Q: What does DFT-r2SCAN give for orthorhombic ordered TaAs0.5P0.5 in #44 (1 + 1 superlattice)?
A: The E_f is -0.81 eV per atom.

Task: estimate the r2SCAN+D3(BJ) result for rhombohedral InBiSe2 in #166.
Answer: cell volume per atom 27.9 Å^3/atom

Q: What does LAK give for V6MoFe in Pm-3?
A: The density of states within about 0.4 eV of the Fermi energy is 0.992 states/eV per atom.

Q: What does DFT-r2SCAN give for MnFePt2Ni4 in P-4m2 (2 + 2 superlattice)?
A: The cell volume per atom is 12.5 Å^3/atom.